Calculations on tetragonal Al2ZnNiEu (space group I4mm) with HISS yield a D(E) averaged from about 0.2 eV below to about 0.2 eV above EF of 0.468 states/eV per atom, a near-EF spin polarization of 0.47 % and a maximum site-projected spin moment of 6.959 μB.
Calculations on cubic SnOsNbLi (space group F-43m) with LDA yield a wavenumber of the lowest-lying optical phonon at the Brillouin zone centre (negative if imaginary) of 179.4 cm⁻¹, an average electronic part of the relative permittivity of 25.99, an orientationally averaged refractive index in the long-wavelength limit of 5.098 and a ne − no of 0.000.